Simulation summary

- Sc-Nb-Mo-Ga compound ScNbMoGa [#99], +0.5% isotropic strain within the (110) plane: DFT-r2SCAN a 3.345 angstrom, length of lattice vector c 6.317 angstrom, ρ 7.131 g/cc, ⟨d_NN⟩ 2.788 angstrom, shortest Mo nearest-neighbour distance 2.712 angstrom, distance from molybdenum to the furthest atom in its first coordination sphere 2.926 angstrom
- ZrTiCo2Cu2In2 [#115], +0.8% isotropic strain within the (110) plane: DFT-r2SCAN a 4.375 angstrom, length of lattice vector c 6.296 angstrom, ρ 8.459 g/cc, ⟨d_NN⟩ 2.666 angstrom, shortest In nearest-neighbour distance 2.635 angstrom, distance from indium to the furthest atom in its first coordination sphere 3.148 angstrom
- BaAg2SiSe2Te2 [C2]: DFT-HSE06 a 10.23 angstrom, lattice constant b 8.576 angstrom, length of lattice vector c 7.278 angstrom, ρ 5.567 g/cc, ⟨d_NN⟩ 2.582 angstrom, β (conventional cell) 132.1 °
- LuScTe2BrCl [#25], -1.5% isotropic strain within the (001) plane: HSE06+D3 a 3.950 angstrom, lattice constant b 5.816 angstrom, length of lattice vector c 8.146 angstrom, ρ 5.240 g/cc, ⟨d_NN⟩ 2.728 angstrom, shortest Lu nearest-neighbour distance 2.744 angstrom
- SrH2 [Fm-3m]: DFT-r2SCAN a 5.860 angstrom, ρ 2.958 g/cc, ⟨d_NN⟩ 2.538 angstrom, average nearest-neighbor distance around H (CN = 4) 2.538 angstrom [expt.: SrH2 (orthorhombic, Pnma): density = 3.26 g/cm³]
- ScTlSnBr6 (scandium thallium tin bromide) [#149]: DFT-r2SCAN a 7.358 angstrom, length of lattice vector c 6.978 angstrom, ρ 4.301 g/cc, ⟨d_NN⟩ 2.772 angstrom, shortest Sc nearest-neighbour distance 2.666 angstrom, distance from scandium to the furthest atom in its first coordination sphere 2.666 angstrom
- F [#69], P = 2 GPa: r2SCAN+D3(BJ) (remark: doubtful) a 2.945 angstrom, lattice constant b 4.903 angstrom, length of lattice vector c 6.847 angstrom, ⟨d_NN⟩ 1.399 angstrom
- InAl3Ga2N6 (indium aluminum gallium nitride) [#8], -3% isotropic strain within the (001) plane: DFT-r2SCAN a 5.383 angstrom, lattice constant b 9.312 angstrom, length of lattice vector c 5.246 angstrom, ρ 5.295 g/cc, ⟨d_NN⟩ 1.886 angstrom, shortest In nearest-neighbour distance 2.102 angstrom
- CdInGaSe2Te2 [#5]: DFT-r2SCAN a 8.574 angstrom, lattice constant b 11.46 angstrom, length of lattice vector c 6.158 angstrom, ρ 5.352 g/cc, ⟨d_NN⟩ 2.550 angstrom, β (conventional cell) 133.3 °
- Ta2Nb2CN [#156]: DFT-r2SCAN a 3.117 angstrom, length of lattice vector c 9.793 angstrom, ρ 11.57 g/cc, ⟨d_NN⟩ 2.179 angstrom, shortest Ta nearest-neighbour distance 2.162 angstrom, distance from tantalum to the furthest atom in its first coordination sphere 2.184 angstrom
- ZrMoSe3Te [#156], P = 4 GPa: r2SCAN+rVV10 a 3.442 angstrom, length of lattice vector c 12.91 angstrom, ρ 6.915 g/cc, ⟨d_NN⟩ 2.627 angstrom, shortest Mo nearest-neighbour distance 2.552 angstrom, distance from molybdenum to the furthest atom in its first coordination sphere 2.553 angstrom
- CoRhF6 [R-3]: DFT-PBEsol a 4.963 angstrom, length of lattice vector c 13.43 angstrom, ρ 4.796 g/cc, ⟨d_NN⟩ 1.938 angstrom
- MnGaSi (manganese gallium silicide) [#139]: DFT-r2SCAN a 2.941 angstrom, length of lattice vector c 18.32 angstrom, ρ 6.403 g/cc, ⟨d_NN⟩ 2.398 angstrom, shortest Si nearest-neighbour distance 2.335 angstrom, distance from silicon to the furthest atom in its first coordination sphere 2.941 angstrom
- CsHF [#12]: DFT-PBEsol a 5.834 angstrom, lattice constant b 5.834 angstrom, ρ 3.758 g/cc, β (conventional cell) 109.4 °
- InAlSb2 [P3m1]: DFT-r2SCAN a 4.487 angstrom, length of lattice vector c 7.402 angstrom, ρ 4.958 g/cc, ⟨d_NN⟩ 2.719 angstrom, shortest Sb nearest-neighbour distance 2.681 angstrom, distance from antimony to the furthest atom in its first coordination sphere 2.839 angstrom
- LaAuO2 [R-3m]: DFT-r2SCAN a 3.882 angstrom, length of lattice vector c 17.83 angstrom, ρ 7.875 g/cc, ⟨d_NN⟩ 2.112 angstrom, shortest La nearest-neighbour distance 2.442 angstrom, distance from lanthanum to the furthest atom in its first coordination sphere 2.442 angstrom
- Ti2GeN [#194]: DFT-r2SCAN a 3.024 angstrom, length of lattice vector c 12.88 angstrom, ρ 5.939 g/cc, ⟨d_NN⟩ 2.245 angstrom
- CaMg5P4 (calcium magnesium phosphide) [#164], +2.4% isotropic strain within the (0001) plane: DFT-r2SCAN a 4.288 angstrom, length of lattice vector c 13.31 angstrom, ρ 2.237 g/cc, ⟨d_NN⟩ 2.662 angstrom, shortest Ca nearest-neighbour distance 3.032 angstrom, distance from calcium to the furthest atom in its first coordination sphere 3.032 angstrom
- SiGe5P6 [#8]: r2SCAN+D3(BJ) a 6.241 angstrom, lattice constant b 10.81 angstrom, length of lattice vector c 7.910 angstrom, ρ 3.723 g/cc, ⟨d_NN⟩ 2.309 angstrom, β (conventional cell) 105.2 °
- MgScNO [#123]: DFT-r2SCAN a 3.115 angstrom, length of lattice vector c 4.370 angstrom, ρ 3.886 g/cc, ⟨d_NN⟩ 2.185 angstrom
- Pb4SnS5 [I4/mmm]: DFT-r2SCAN a 4.203 angstrom, length of lattice vector c 29.72 angstrom, ρ 7.006 g/cc, ⟨d_NN⟩ 2.939 angstrom
- NiCuTe (nickel copper telluride) [#216], P = 15 GPa: DFT-r2SCAN a 5.630 angstrom, ρ 9.297 g/cc, ⟨d_NN⟩ 2.438 angstrom, shortest Te nearest-neighbour distance 2.438 angstrom, distance from tellurium to the furthest atom in its first coordination sphere 2.438 angstrom, volume strain ε_V -9.710 %
- MgHg6Se5Te2 [R3m], -0.8% biaxial strain in the (0001) plane: DFT-r2SCAN a 4.407 angstrom, length of lattice vector c 76.39 angstrom, ρ 7.282 g/cc, ⟨d_NN⟩ 2.683 angstrom, shortest Mg nearest-neighbour distance 2.565 angstrom, distance from magnesium to the furthest atom in its first coordination sphere 2.745 angstrom
- LN-type ZnTiO3, uniaxial [0001] strain of -1.5%: DFT-r2SCAN a 5.101 angstrom, length of lattice vector c 13.54 angstrom, ρ 5.263 g/cc, ⟨d_NN⟩ 1.890 angstrom, shortest Ti nearest-neighbour distance 1.861 angstrom, distance from titanium to the furthest atom in its first coordination sphere 1.861 angstrom [expt.: unstrained ZnTiO3 (LiNbO3 type, R3c): a = 5.095, c = 13.718 Å; unstrained ZnTiO3 (R-3): density = 5.16 g/cm³]